Computed values

α-cristobalite SiO2(101) with 4.9 single silanols per nm², band of the symmetric C-H stretch of CH3 bonded to N (6 modes per cell) at the reacting site after the step O-H* + HfCp(NMe2)3 → O-Hf(NMe2)3* + CpH, 1.6 nm² cell / r2SCAN+rVV10 (remark: not checked against measurements; the product may have lower forms) / absolute IR intensity A per cell (E-field perpendicular to the surface) 110 km/mol
Si(100)-(2×1):H with one H bonded to each Si of every dimer, band of the rock of CH3 bonded to C (mixed with the skeletal bend at C bonded to two C and O; 8 modes per cell) at the reacting site after the step Si-H* + Ir(acac)3 → Si-Ir(acac)2* + Hacac, A_cell = 1.2 nm² / DFT-PBEsol (remark: not checked against measurements; the product may have lower forms) / absolute IR intensity A per cell (E-field perpendicular to the surface) 10 km/mol
Ru(0001), with a quarter layer of O in hcp hollows (2×2), band of the symmetric C-H stretch of CH3 bonded to N (one mode per cell) at the reacting site after the step SiMe3(NMe2) → SiMe3* + NMe2*, A_cell = 1.0 nm² / r2SCAN+rVV10 (remark: not checked against measurements; the product may have lower forms) / absolute IR intensity A per cell (E-field perpendicular to the surface) 10 km/mol
(-111)-oriented monoclinic HfO2 with a bare surface, band of the Hf-N stretch of N bonded to two C and Hf (mixed with the torsion of CH3 bonded to N; one mode per cell) at the reacting site after the step SiMe2(NMe2)2 → SiMe2(NMe2)* + NMe2*, A_cell = 1.3 nm² / DFT-PBEsol (remark: not checked against measurements; the product may have lower forms; less sure, as it couples to atoms that were held; rough, from few k-points) / in-plane infrared intensity I_x + I_y per cell 30 km/mol
Al2O3(0001) (α phase, bare surface), band of the symmetric C-H stretch of CH3 bonded to Si (2 modes per cell) at the reacting site after the step SiMe3Cl → SiMe3* + Cl*, A_cell = 1.4 nm² / DFT-PBEsol (remark: not checked against measurements; other bonds also changed, which the equation doesn't show; the product may have lower forms) / absolute IR intensity A per cell (E-field perpendicular to the surface) 4.0 km/mol
amorphous InGaZnO4 with a surface OH density of 6.9 nm⁻², band of the antisymmetric Mo-O stretch of O bonded to Mo (one mode per cell) at the reacting site after the step O-H* + MoO2Cl2 → O-MoO2Cl* + HCl, A_cell = 1.2 nm² / DFT-PBEsol (remark: not checked against measurements; one small patch, and a learned potential made the glass; the product may have lower forms; rough, from few k-points) / in-plane infrared intensity I_x + I_y per cell 390 km/mol
β-Si3N4(0001) functionalized with NH2 at 6.0/nm² and NH at 6.0/nm², band of the rock of NH2 bonded to Si (mixed with the bend of NH bonded to two Si; the lower in wavenumber of 2 such; one mode per cell) at the reacting site before the step N-MoF5* + N2H4 → N-MoF4(NHNH2)* + HF (earlier: MoF6 binds at N-H and loses F as HF; one surface proton had also moved), A_cell = 1.5 nm² / DFT-PBEsol (remark: not checked against measurements) / absolute IR intensity A per cell (E-field perpendicular to the surface) 1.0 km/mol
AlN(10-10) slab with a single H adsorbed on every top-layer N and a single NH2 on every top-layer Al, band of the umbrella of CH3 bonded to N (mixed with the antisymmetric deformation of CH3 bonded to N; 6 modes per cell) at the reacting site after the step N-H* + Hf(NMe2)4 → N-Hf(NMe2)3* + HNMe2, A_cell = 0.9 nm² / r2SCAN+rVV10 (remark: not checked against measurements; noisy force constants; the product may have lower forms) / absolute IR intensity A per cell (E-field perpendicular to the surface) 1.1 km/mol
clean (111) surface of rhodium, band of the C-H stretch of CH bonded to two C and Rh (the higher in wavenumber of 2 such; 4 modes per cell) at the reacting site before the step C5H5* + H* → CpH (earlier: CpH dissociates at a bond to H), A_cell = 1.0 nm² / rev-vdW-DF2 (remark: not checked against measurements) / absolute IR intensity A per cell (E-field perpendicular to the surface) 0.4 km/mol
(2×1)-reconstructed Ge(100) surface with each dimer capped by one OH and one H and all OH on the same side of the row, band of the Ge-O stretch of OH bonded to Ge (3 modes per cell) at the reacting site before the step O-H* + MoO2Cl2 → O-MoO2Cl* + HCl, A_cell = 1.3 nm² / rev-vdW-DF2 (remark: not checked against measurements) / absolute IR intensity A per cell (E-field perpendicular to the surface) 68 km/mol
bare Mo(110), band of the skeletal bend at C bonded to three C and Ru (the 3rd highest in wavenumber of 3 such; 2 modes per cell) at the reacting site after the step Ru(dmbd)(CO)3 → Ru(dmbd)(CO)2* + CO* (dmbd = 2,3-dimethylbutadiene), 1.1 nm² cell / r2SCAN+rVV10 (remark: not checked against measurements; the product may have lower forms) / absolute IR intensity A per cell (E-field perpendicular to the surface) 1.3 km/mol
Si0.5Ge0.5(100), with OH on each dimer's Si and H on its Ge, on alternate sides of the row, band of the antisymmetric C-H stretch of CH3 bonded to N (the lower in wavenumber of 2 such; 8 modes per cell) at the reacting site after the step O-H* + Hf(NMe2)4 → O-Hf(NMe2)3* + HNMe2, 1.2 nm² cell / DFT-PBEsol (remark: not checked against measurements; one random arrangement of the alloy; the product may have lower forms) / absolute IR intensity A per cell (E-field perpendicular to the surface) 100 km/mol
4H-SiC(0001) with one Si–OH bond at every outermost Si atom, band of the Si-O stretch of OH bonded to Si (the higher in wavenumber of 2 such; one mode per cell) at the reacting site before the step O-H* + MoO2Cl2 → O-MoO2Cl* + HCl, A_cell = 1.0 nm² / rev-vdW-DF2 (remark: not checked against measurements; an idealized termination) / absolute IR intensity A per cell (E-field perpendicular to the surface) 260 km/mol
clean (111) surface of iridium, band of the C-H stretch of CH3 bonded to N (the 3rd highest in wavenumber of 3 such; one mode per cell) at the reacting site before the step NMe2* + H* → HNMe2 (earlier: HNMe2 dissociates at a bond to H), A_cell = 1.0 nm² / rev-vdW-DF2 (remark: not checked against measurements) / absolute IR intensity A per cell (E-field perpendicular to the surface) 2.8 km/mol